1. MoNbCN (P21/m), on the lattice of TiNbCN: HSE computed band gap 0.0 eV
2. cubic Rb2MgCdF6 (Fm-3m), +1.5% (001) biaxial strain: r²SCAN V/N 15 Å3/atom
3. tetragonal AgCuCdSnSe4 (I-4): GGA-PBEsol (remark: doubtful) orientation-averaged phonon thermal conductivity at 300 K 1.979 W/(m·K), κL (⊥ c, 300 K) 2.072 W/(m·K), c-axis lattice thermal conductivity at 300 K 1.794 W/(m·K), κl,avg (300 K, no isotope scattering) 1.989 W/(m·K)
4. Ag3Tl2BiO6 (C2/m): mBEEF average electron effective mass 1.23 m₀
5. orthorhombic K2VI3F (Immm): GGA-PBEsol magnetization M 0.4 μB/atom
6. tetragonal CaPtAu2 (P4/mmm): HSE softest optical mode frequency at q = 0 (negative if unstable) 93.86 cm^-1
7. tetragonal SrBaTi2N4 (P4mm): GGA-PBEsol formation energy -1.5 eV atom⁻¹
8. monoclinic BeZn2CdSeTe3 (Pm): GGA-PBEsol (remark: without LO-TO splitting) top zone-centre optical mode 467 cm^-1
9. rhombohedral Ca4N2ClI (R-3m), -2.4% (11-20) biaxial strain: GGA-PBEsol (remark: without LO-TO splitting) top zone-centre optical mode 499 cm^-1
10. tetragonal ScZrIn (I4mm): GGA-PBEsol V/N 22 Å3/atom
11. tetragonal Ca3STe2 (I4/mmm), same cell size and shape as Sr3STe2: HSE computed minimum direct energy gap 2.916 eV
12. orthorhombic CsNaLi4AsP (Pmm2): r²SCAN softest optical mode frequency at q = 0 (negative if unstable) 56.59 cm^-1